| Formula | Symmetry | Method | Remark | Enthalpy of mixing ΔH_mix from the R3m end members SnSi4C5 and GeSi4C5 [meV/atom] |
|---|---|---|---|---|
| monoclinic ordered Sn0.1Ge0.1Si0.8C | Pm | PBE0 | doubtful: it includes the strain energy of another functional's geometry | 0.214 |